Computed values

With GGA-PBEsol, we obtain for Sr3CaH8 (space group I4/mmm) a bulk elastic modulus of 40 GPa.